PET-OMAD-S (machine-learned potential) gives BaSrCaLaTe$_4$ (space group P2/m, no. 10) a polycrystalline transverse sound velocity of 1.868 km/s and a Debye temperature from elastic constants of 189.6 K.
PET-OMat-S (machine-learned potential) predicts that V$_{12}$Ge$_3$As (space group Fm-3, no. 202) has a polycrystalline transverse sound velocity of 2.910 km/s and a Debye temperature from elastic constants of 408.8 K.
GGA-PBEsol gives Sc4TaS2 (space group Cmcm) a polycrystalline transverse sound velocity of 2.771 km/s and a Debye temperature from elastic constants of 342.6 K.
PET-MAD-S 1.6 (machine-learned potential) gives YLu$_7$C$_3$N (space group Cm, no. 8) a polycrystalline transverse sound velocity of 2.038 km/s and a Debye temperature from elastic constants of 245.1 K.
GGA-PBEsol gives Sc$_3$BiS$_6$ (space group P2$_1$/m, no. 11) a polycrystalline transverse sound velocity of 2.926 km/s and a Debye temperature from elastic constants of 357.0 K.
MACE-MPA-0 (machine-learned potential) gives Ti$_4$CuPt$_3$Al$_8$ (space group I4/mmm, no. 139) a polycrystalline transverse sound velocity of 3.002 km/s and a Debye temperature from elastic constants of 404.0 K.
GFN1-xTB (tight binding) predicts that Ga$_3$Al$_3$SbP$_2$As$_3$ (space group Cm, no. 8) has a polycrystalline transverse sound velocity of 2.604 km/s and a Debye temperature from elastic constants of 304.3 K.
HSE gives HfVSn$_2$O$_8$ (space group Immm, no. 71) a polycrystalline transverse sound velocity of 3.882 km/s and a Debye temperature from elastic constants of 570.0 K.
PET-OMAD-S (machine-learned potential) gives ordered Mo$_{0.75}$W$_{0.25}$Pt (space group Fmm2, no. 42) a polycrystalline transverse sound velocity of 2.863 km/s and a Debye temperature from elastic constants of 386.4 K.
PET-OMAD-S (machine-learned potential) predicts that cesium lead iodide dibromide (space group Cmc2$_1$, no. 36) has a polycrystalline transverse sound velocity of 1.007 km/s and a Debye temperature from elastic constants of 98.65 K.
SevenNet-l3i5 (machine-learned potential) gives ordered Cs$_{0.5}$Rb$_{1.5}$PdH$_4$ (space group P-4, no. 81) a polycrystalline transverse sound velocity of 1.266 km/s and a Debye temperature from elastic constants of 149.3 K.
SevenNet-l3i5 (machine-learned potential) gives AgAu$_3$Al$_4$O$_8$ (space group Imm2, no. 44) a polycrystalline transverse sound velocity of 2.740 km/s and a Debye temperature from elastic constants of 405.0 K.
SevenNet-l3i5 (machine-learned potential) gives ordered Y$_3$As$_{0.5}$Sb$_{0.5}$Bi$_2$ (space group C2, no. 5) a polycrystalline transverse sound velocity of 1.853 km/s and a Debye temperature from elastic constants of 197.6 K.
GGA-PBEsol gives HfSnGe$_2$O$_8$ (space group Cmmm, no. 65) a polycrystalline transverse sound velocity of 3.882 km/s and a Debye temperature from elastic constants of 581.3 K.
r²SCAN predicts that CoPt$_8$ (space group I4/mmm, no. 139) has a polycrystalline transverse sound velocity of 2.074 km/s and a Debye temperature from elastic constants of 281.9 K.
PET-MAD-S 1.6 (machine-learned potential) gives ordered Ta$_{0.5}$Nb$_{0.5}$Pd$_6$Zn (space group I4/mmm, no. 139) a polycrystalline transverse sound velocity of 2.520 km/s and a Debye temperature from elastic constants of 340.2 K.
GGA-PBEsol gives FrCs$_3$H$_4$O$_4$ (space group P1, no. 1) a polycrystalline transverse sound velocity of 1.450 km/s and a Debye temperature from elastic constants of 184.5 K.
EAM (force field) gives Pt$_9$Ag$_5$Au (space group Cm, no. 8) a polycrystalline transverse sound velocity of 1.689 km/s and a Debye temperature from elastic constants of 228.2 K.
SevenNet-0 (machine-learned potential) gives Hf$_4$Mn$_2$Ir$_4$NiPtAl$_4$ (space group I-42m, no. 121) a polycrystalline transverse sound velocity of 0.956 km/s and a Debye temperature from elastic constants of 130.8 K.
Stillinger-Weber (force field) predicts that ordered CdTe$_{0.125}$Se$_{0.5}$S$_{0.375}$ (space group Cm, no. 8) has a polycrystalline transverse sound velocity of 2.437 km/s and a Debye temperature from elastic constants of 267.6 K.
PET-OMat-S (machine-learned potential) gives Nb$_4$VRu$_3$ (space group Cmmm, no. 65) a polycrystalline transverse sound velocity of 2.855 km/s and a Debye temperature from elastic constants of 379.0 K.
SevenNet-l3i5 (machine-learned potential) predicts that Co4Pt4Ni5Rh (space group Pm) has a polycrystalline transverse sound velocity of 2.273 km/s and a Debye temperature from elastic constants of 325.6 K.
PET-OMAD-S (machine-learned potential) predicts that Mg15Rh3CuHg2 (space group C2/m) has a polycrystalline transverse sound velocity of 2.296 km/s and a Debye temperature from elastic constants of 283.9 K.
HISS predicts that Li$_2$PbMnCl$_6$ (space group R-3, no. 148) has a polycrystalline transverse sound velocity of 1.977 km/s and a Debye temperature from elastic constants of 227.7 K.